Computed values

HISS gives a Si vacancy near the interface of HfSiO4 on Si(001) (1.8 Å into the Si from interface 1, the upper (001) face of Si against HfSiO4, at a site bonded to 4 Si) (remark: one site in one model; a metastable level in HSE06; a nearby site is lower; a lower state of another sort isn't counted; the defect moves or rebonds away from this site; includes a wider rearrangement of the stack; its rebonding leaves an atom further out short of a bond; not converged with the cell's size; the same calculation in HSE06 missed its lab check) a (0/-1) charge transition level above the Si VBM of 1.13 eV.